Computed values

Formula  Theory  Remark  Thermochemical threshold at 0 K [eV]
ReF$_2$⁺ + O + 2e⁻ channel in electron ionization of gaseous ReOF$_2$  ωB97M-V//ωB97X-D3(BJ)  not checked against measurements  15.86